{"compound": "Ti2NAs", "space_group": "P63/mmc", "system": "neutral As vacancy, 32-atom cell, from the pure elements", "method": "DFT-HSE06", "remark": "doubtful: it includes the strain energy of another functional's geometry", "formation enthalpy [eV]": 2.71}
{"compound": "GeRhTe3", "system": "neutral Ge-on-Te antisite in a sheet, 30-atom cell, from the pure elements", "method": "PET-OMat-S (machine-learned potential)", "formation enthalpy [eV]": 0.66}
{"compound": "RbFeS2O8", "space_group": "P-3, no. 147", "system": "neutral Fe self-interstitial (Fe_i), 36 atoms per supercell, pure elements as reference", "method": "DFT-PBEsol", "remark": "not the ground state", "formation enthalpy [eV]": 1.77}
{"compound": "Ta2W3S5Se5", "space_group": "Cm", "system": "neutral S-on-Se antisite (site 1 of 5), 30-atom cell, from the pure elements", "method": "optB88-vdW", "remark": "doubtful: it includes the strain energy of another functional's geometry", "formation enthalpy [eV]": -0.79}
{"compound": "Rb2Zn2OS2", "space_group": "C2/m, no. 12", "system": "neutral S self-interstitial (S_i), 28 atoms per supercell, pure elements as reference", "method": "DFT-HSE06", "formation enthalpy [eV]": 1.39}
{"compound": "Y2Cu2GeSn", "space_group": "P3m1, no. 156", "system": "neutral Cu vacancy (V_Cu) (7-fold site), 24 atoms per supercell, pure elements as reference", "method": "DFT-HSE06", "remark": "doubtful: it includes the strain energy of another functional's geometry", "formation enthalpy [eV]": 0.97}
{"compound": "Ag2CuSiS4", "space_group": "I-4, no. 82", "system": "neutral Cu vacancy (V_Cu), 32 atoms per supercell, pure elements as reference", "method": "DFT-r2SCAN", "formation enthalpy [eV]": 1.57}
{"compound": "Cs2PbCl6", "space_group": "P-3", "system": "neutral O interstitial, 27-atom cell, from the pure elements", "method": "DFT-PBEsol", "formation enthalpy [eV]": 0.40}
{"compound": "La8GeSe4S3", "space_group": "R-3m, no. 166", "system": "neutral Ge self-interstitial (Ge_i), 32 atoms per supercell, pure elements as reference", "method": "vdW-DF3-opt2", "remark": "doubtful: it includes the strain energy of another functional's geometry", "formation enthalpy [eV]": 2.09}
{"compound": "Co2WSi3", "space_group": "P-4m2, no. 115", "system": "neutral Co vacancy (V_Co), 24 atoms per supercell, pure elements as reference", "method": "WC", "remark": "doubtful: it includes the strain energy of another functional's geometry", "formation enthalpy [eV]": 3.63}
{"compound": "ordered Ba0.75Sr0.25Mg2", "space_group": "P3m1, no. 156", "system": "neutral antisite Sr on the Ba sublattice (Sr_Ba) (next to 3 Ba, 12 Mg and 1 Sr), 36 atoms per supercell, pure elements as reference", "method": "SCAN", "remark": "doubtful: it includes the strain energy of another functional's geometry", "formation enthalpy [eV]": 0.01}
{"compound": "Sr3Bi2S4Te2", "space_group": "R-3m, no. 166", "system": "neutral S vacancy (V_S) (next to 6 Sr), 33 atoms per supercell, pure elements as reference", "method": "MACE-MPA-0+D3(BJ) (machine-learned potential)", "formation enthalpy [eV]": 4.81}
{"compound": "MgPtPdAg", "space_group": "Pmmm, no. 47", "system": "neutral antisite Pd on the Pt sublattice (Pd_Pt), 32 atoms per supercell, pure elements as reference", "method": "DFT-PBEsol", "formation enthalpy [eV]": 0.02}
{"compound": "CuRhF6", "space_group": "R-3, no. 148", "system": "neutral antisite Rh on the Cu sublattice (Rh_Cu), 32 atoms per supercell, pure elements as reference", "method": "DFT-HSE06", "remark": "doubtful: it includes the strain energy of another functional's geometry", "formation enthalpy [eV]": -1.31}
{"compound": "ordered AlAs0.875Sb0.125", "space_group": "Cm, no. 8", "system": "neutral As vacancy (V_As) (site 1 of 7), 48 atoms per supercell, pure elements as reference", "method": "LAK", "remark": "doubtful: it includes the strain energy of another functional's geometry", "formation enthalpy [eV]": 4.32}
{"compound": "ordered In0.75Al0.25As", "space_group": "Amm2, no. 38", "system": "neutral As vacancy (V_As) (next to 2 Al and 2 In), 32 atoms per supercell, pure elements as reference", "method": "r2SCAN+D3(BJ)", "formation enthalpy [eV]": 3.57}
{"compound": "HfTi4C2N3", "space_group": "C2/m, no. 12", "system": "neutral antisite N on the C sublattice (N_C), 30 atoms per supercell, pure elements as reference", "method": "DFT-HSE06", "remark": "doubtful: it includes the strain energy of another functional's geometry", "formation enthalpy [eV]": -1.34}
{"compound": "ordered Cs0.75Rb0.25Br", "space_group": "I4/mmm, no. 139", "system": "neutral Rb self-interstitial (Rb_i), 32 atoms per supercell, pure elements as reference", "method": "DFT (LDA)", "remark": "doubtful: it includes the strain energy of another functional's geometry", "formation enthalpy [eV]": 1.04}
{"compound": "InGa6As7", "space_group": "R3m", "system": "neutral Ga vacancy (site 1 of 6), 42-atom cell, from the pure elements", "method": "DFT-HSE06", "remark": "doubtful: it includes the strain energy of another functional's geometry", "formation enthalpy [eV]": 4.14}
{"compound": "La5Ir2Sn", "space_group": "Fmmm, no. 69", "system": "neutral Sn self-interstitial (Sn_i), 32 atoms per supercell, pure elements as reference", "method": "N12", "remark": "doubtful: it includes the strain energy of another functional's geometry", "formation enthalpy [eV]": -0.42}
{"compound": "InGa3Al2N6", "space_group": "C222, no. 21", "system": "neutral antisite In on the Ga sublattice (In_Ga) (site 2 of 2), 24 atoms per supercell, pure elements as reference", "method": "SevenNet-0 (machine-learned potential)", "formation enthalpy [eV]": 1.59}
{"compound": "Hf6MnZn5", "space_group": "Immm, no. 71", "system": "neutral Zn vacancy (V_Zn) (next to 8 Hf, 2 Mn and 4 Zn), 24 atoms per supercell, pure elements as reference", "method": "DFT-HSE06", "remark": "doubtful: it includes the strain energy of another functional's geometry", "formation enthalpy [eV]": 1.77}
{"compound": "Mg3ZrIr4", "space_group": "P4/mmm, no. 123", "system": "neutral Zr vacancy (V_Zr), 32 atoms per supercell, pure elements as reference", "method": "DFT-r2SCAN", "formation enthalpy [eV]": 6.42}
{"compound": "Ta2W2SSe7", "space_group": "Pm, no. 6", "system": "neutral Se vacancy (V_Se) (site 7 of 7), 24 atoms per supercell, pure elements as reference", "method": "vdW-DF-cx", "remark": "doubtful: it includes the strain energy of another functional's geometry", "formation enthalpy [eV]": 3.51}